Crystal & Symmetry & System & Method & Remark & Result \\
\hline
monoclinic gallium(III) oxide & - & Sn substitutional on Ga complexed with a Zn substitutional on Ga, charge +1, spin 1/2, on the Ga site with 4 O at a mean 1.84 Å and the Ga site with 6 O at a mean 2.00 Å, about Cs symmetry, nucleus: Ga with 4 O at 1.83 to 1.87 Å, 4.44 Å from the atom with the most spin, mean of 2 alike & DD-PBE0 on HSE06 geometries & - & quadrupole coupling eQVzz/h of ⁶⁹Ga -15.1 MHz; net spin on the atom (in its Voronoi cell) 0.001 electrons \\
solid Au(PCl3)Cl & - & molecular crystal, space group P21/c, 4 formula units per primitive cell & r²SCAN+rVV10//rev-vdW-DF2 & the same calculation in rev-vdW-DF2 missed its lab check on differences between like compounds; melting and decomposition are ignored & log10 of the vapor pressure in Pa (25 °C) -3.4; log10 of the vapor pressure in Pa (75 °C) -0.8; log10 of the vapor pressure in Pa (125 °C) 1.1; log10 of the vapor pressure in Pa (175 °C) 2.6; sublimation temperature at a vapor pressure of 1 Torr 431 K \\
the reaction SiH2I* → SiH2* + I* on Si-terminated ZrSi2(021) (axes c < a < b) & - & - & r²SCAN+rVV10//rev-vdW-DF2 & the same calculation in rev-vdW-DF2 missed its lab check; a pose with a barely broken bond is lower & activation barrier from the adsorbed reactant 0.24 eV \\
alpha-aluminum oxide & #167 & Si substitutional on Al complexed with a Zr substitutional on Al, charge +1, spin 1/2, about C1 symmetry, nucleus: O with 1 Si at 1.69 Å, 2 Al at 1.90 to 2.17 Å and 1 Zr at 2.09 Å, 2.09 Å from the atom with the most spin & r²SCAN on HSE06 geometries & this charge is never the stable one; in a test radical the isotropic part was over 25% off the all-electron value & isotropic ¹⁷O hyperfine coupling a -25.4 MHz; axial ¹⁷O hyperfine coupling b (A∥ = a + 2b) -5.91 MHz \\
solute Zn at the Σ11 (113) [1$\bar{1}$0] symmetric tilt boundary of a bcc Mo bicrystal & - & solute in place of Mo, solute density per area 3.04 nm⁻² & LAK + Landauer transport & the same calculation in r2SCAN missed its lab check on pure metals' clean boundaries; may not be converged & specific resistance added to the clean boundary's 0.345 fΩ m²; specific resistance 1.25 fΩ m²; mean electron reflection probability 59.6 %; Landauer conductance per area 0.4749 ×10¹⁵ S/m² \\
reaction Ir(hfac)(CO)2(g) + BH3(g) → Ir(s) + BH2OC(CF3)(CHC(CF3)(O))(g) + 2 CO(g) + 1/2 H2(g) & - & hfac: hexafluoroacetylacetonate & CCSD(T) with measured sublimation enthalpies & - & reaction enthalpy at 298 K -0.71 eV \\
missing O atom with added N near the Al$_{2}$O$_{3}$-on-As-terminated-In$_{0.5}$Ga$_{0.5}$As(001) interface & - & in amorphous Al$_{2}$O$_{3}$, 1.0 Å from interface 1, where the upper (001) face of In$_{0.5}$Ga$_{0.5}$As, terminated by As, meets Al$_{2}$O$_{3}$ & HSE06 & one site in one model; includes a wider rearrangement of the stack; not checked against measurements & passivation reaction energy (negative if exothermic) exchanging atoms with N2 molecules (Fermi level at mid-gap of In0.5Ga0.5As) -1.13 eV; passivation reaction energy (negative if exothermic) from NH3, releasing 3/2 H2 (Fermi level at mid-gap of In0.5Ga0.5As) -0.02 eV \\
hafnium nitride (HfN) & #225 & interstitial Ar atom, most stable, Ar replaces an N atom and kicks it out, 4 N and 6 Hf around Ar, host N displaced off lattice sites, Ar chemical potential from the Ar gas phase & r2SCAN & not checked against measurements; the small cell strains the interstitial, raising its energy & solution energy (without zero-point energy) 13.80 eV; solution energy (with zero-point energy) 13.86 eV \\